First-principles data

Task: estimate the r²SCAN result for a V_Ti⁰ center (site 2 of 3) in orthorhombic Ti5In6 [No. 71] (33-atom cell).
Answer: DOS within ~0.4 eV of EF 0.752 states/eV per atom

Q: What does r²SCAN give for a Sb_Hg center in trigonal ordered Cd0.5Hg0.5Te [No. 152] (1 in 9) (remark: doubtful)?
A: The ΔE_sub is 1.4 eV.